Computed values

According to HSE06 on r2SCAN geometries, an In atom (bonded to 5 O; 3.07 Å from the defect) at interstitial H (charge +1; as a hydroxyl; nearest metals Ga at 2.4 Å, Ga at 2.4 Å, Ga at 2.7 Å, In at 3.1 Å and Ga at 3.1 Å) in non-crystalline In–Ga–Zn oxide with [In]:[Ga]:[Zn] = 1:4:1 (remark: such values missed their lab check, which had only other elements; a learned potential made the glass) has a ¹¹⁵In nuclear quadrupole coupling constant (C_Q) of 159 MHz.

According to r²SCAN, polar orthorhombic (Pca21) HfO2 with La on 3.12% of the cation sites and V on 3.12% of the cation sites (stress-free, one quasi-random Hf30LaVO64 cell, uniform polarization reversal with oxygen crossing the cation planes, through Pbcm) (remark: not checked against measurements) has a ferroelectric switching energy barrier of 165.4 meV per formula unit, an energy of the polarization-reversed state with respect to the starting state, for a fixed dopant arrangement of -0.3 meV per formula unit and a P_s = ΔP/2 along the c axis of 73.9 μC/cm².